DFT results

With r2SCAN meta-GGA, we obtain for the Sr-Ag-In compound SrAg2In2 in I4/mmm an E_f of -0.32 eV/atom.